Simulation summary

| Crystal | Space group | System | Method | Result |
|---|---|---|---|---|
| Al2ZnPtCa | I4mm | (100) surface plane, 6.2 Å film | DFT (r2SCAN) | density of states within about 0.2 eV of the Fermi level 0.451 states/eV per atom |
| TlCdLi2 | F-43m | - | r2SCAN+D4 | density of states within about 0.2 eV of the Fermi level 0.243 states/eV per atom; mean Fermi velocity 11.45 10⁵ m/s |